(10-10)-oriented ScTiSnN surface [P6_3mc], 13.7 Å thick / r²SCAN+SOC / density of states within about 0.2 eV of the Fermi level 0.572 states/eV per atom